Simulation summary

Cu8Ru3Ni (space group P-3m1)
functional: DFT-LDA
average DOS within approximately ±0.4 eV of the Fermi level: 0.745 states/eV per atom

LaLuFe2O6 (space group R32)
functional: DFT-LDA
average DOS within approximately ±0.4 eV of the Fermi level: 0.653 states/eV per atom
spin polarisation near the Fermi level: -58.16 %
maximum site-projected spin moment: 2.739 μB

GaIr2Sr2Si (space group P4mm)
functional: TPSS
average DOS within approximately ±0.4 eV of the Fermi level: 0.483 states/eV per atom

Co2LaSiGe (space group I4mm)
functional: DFT-LDA
average DOS within approximately ±0.4 eV of the Fermi level: 0.839 states/eV per atom

NiZn3Ru4P4 (space group P-43m)
functional: r2SCAN+rVV10
remark: doubtful
average DOS within approximately ±0.4 eV of the Fermi level: 0.517 states/eV per atom

CsCl-type AlSc
functional: MS-B86bl
average DOS within approximately ±0.4 eV of the Fermi level: 0.476 states/eV per atom

Zn10AuPd (space group C2/m)
functional: HISS
average DOS within approximately ±0.4 eV of the Fermi level: 0.170 states/eV per atom

InFeSc (space group I4mm)
functional: GGA-PBEsol
average DOS within approximately ±0.4 eV of the Fermi level: 0.847 states/eV per atom
spin polarisation near the Fermi level: -47.69 %
maximum site-projected spin moment: 1.597 μB

ScSbSe (space group P4/nmm)
functional: rev-vdW-DF2
average DOS within approximately ±0.4 eV of the Fermi level: 0.461 states/eV per atom

Ti2SiC (space group P4/mmm)
functional: WC
average DOS within approximately ±0.4 eV of the Fermi level: 0.262 states/eV per atom
highest zone-center phonon frequency of the computed cell: 545.7 cm⁻¹

Co2Ru2YLaB4 (space group C222)
functional: GGA-PBEsol
average DOS within approximately ±0.4 eV of the Fermi level: 0.442 states/eV per atom
Hill shear modulus: 77.05 GPa
Hill Young's modulus EH: 193.6 GPa
highest zone-center phonon frequency of the computed cell: 722.5 cm⁻¹
mixing energy relative to LaRuCoB2 and YRuCoB2 in the I-4m2 structure: 13.76 meV/atom
Poisson's ratio νH in the Hill approximation: 0.257

InSc3Ag2 (space group P4/mmm)
functional: HISS
average DOS within approximately ±0.4 eV of the Fermi level: 0.487 states/eV per atom

InCr2Sc6S3 (space group C2/m)
functional: HSE06 hybrid DFT
remark: not the ground state
average DOS within approximately ±0.4 eV of the Fermi level: 0.479 states/eV per atom
spin polarisation near the Fermi level: -2.67 %
maximum site-projected spin moment: 4.301 μB

Ga2Hf8SiGe (space group P422)
functional: LDA (VWN)
average DOS within approximately ±0.4 eV of the Fermi level: 0.812 states/eV per atom

Ni3Nb2Ti (space group P4/mmm)
functional: optB86b-vdW
average DOS within approximately ±0.4 eV of the Fermi level: 1.067 states/eV per atom

CrBi2CuO6 (space group C2/m)
functional: PBEsol+SOC
average DOS within approximately ±0.4 eV of the Fermi level: 0.432 states/eV per atom
maximum site-projected spin moment: 1.944 μB
magnitude of the largest atomic orbital magnetic moment: 0.036 μB